Simulation summary

ordered Ga1.5Al0.5O3 (space group R3, No. 146), +3% isotropic strain within the (0001) plane by MACE-MPA-0 (machine-learned potential) → energy relative to the unstrained structure 23.32 meV/atom, ⟨σ_∥⟩ (tension positive) 12.38 GPa
ordered Hg0.5Zn0.5S (space group P3m1, No. 156), -3.6% isotropic strain within the (0001) plane by PET-OMat-S+D3(BJ) (machine-learned potential) → energy relative to the unstrained structure 20.04 meV/atom, ⟨σ_∥⟩ (tension positive) -4.077 GPa
TiO2 (space group P3_221, No. 154), (0001) biaxial strain, ε_∥ = +1.6%, ε_⊥ = 0 by rev-vdW-DF2 → energy relative to the unstrained structure 16.54 meV/atom, ⟨σ_∥⟩ (tension positive) 2.397 GPa
AuAg2Sn3 (space group Fmm2, No. 42), uniaxially strained by -3% along [100], zero transverse strain by PBEsol (remark: doubtful) → energy relative to the unstrained structure 8.588 meV/atom
CoSb2Te4, 2D sheet, in-plane ε_xx = ε_yy = -0.75% by MACE-MPA-0 (machine-learned potential) → energy relative to the unstrained structure 0.627 meV/atom, average in-plane stress (tensile positive) -0.659 N/m
thortveitite-type Mg2P2O7, +0.8% isotropic strain within the (001) plane by MACE-MPA-0 (machine-learned potential) → energy relative to the unstrained structure 0.792 meV/atom, ⟨σ_∥⟩ (tension positive) 1.426 GPa
ordered W0.5Mo0.5S2 (space group R3m, No. 160), +0.75% isotropic strain within the (0001) plane by PET-OMat-S+D3(BJ) (machine-learned potential) → energy relative to the unstrained structure 1.536 meV/atom, ⟨σ_∥⟩ (tension positive) 1.897 GPa
WMoS2Se2 (space group P-6m2, No. 187), -0.5% [1-100] uniaxial strain by r²SCAN+D3(BJ) → energy relative to the unstrained structure 0.348 meV/atom, uniaxial normal stress (compression negative) -1.054 GPa
Ni8CO (space group P4/mmm, No. 123), +1% [001] uniaxial strain by PET-OMat-S (machine-learned potential) → energy relative to the unstrained structure 0.512 meV/atom, uniaxial normal stress (compression negative) 1.467 GPa
ScGe2SbTe5 (space group P3m1, No. 156), +1.2% [11-20] uniaxial strain by rev-vdW-DF2 → energy relative to the unstrained structure 0.763 meV/atom, uniaxial normal stress (compression negative) 0.728 GPa
In3Ga3S2Se4 (space group Cm, No. 8), -1% [100] uniaxial strain by SevenNet-0+D3(BJ) (machine-learned potential) → energy relative to the unstrained structure 0.290 meV/atom, uniaxial normal stress (compression negative) -0.366 GPa
PbFCl-type ZrOS, -1% [110] uniaxial strain by PBE → energy relative to the unstrained structure 1.087 meV/atom, uniaxial normal stress (compression negative) -2.525 GPa